Calculated properties

| Compound | Theory | P-Br bond length to the leaving ligand in the reactant [angstrom] | Overall Wiberg-Mayer bond order between the leaving ligand and the rest of the complex | Relaxed force constant of the bond that breaks [N/m] | Σq_Bader over the atoms of the leaving ligand, reactant state [e] | De (frozen fragment geometries) [kJ/mol] |
|---|---|---|---|---|---|---|
| gas-phase reaction PBr2 → PBr + Br | PBE0-D3(BJ) | 2.199 | 1.10 | 222 | -0.36 | 284 |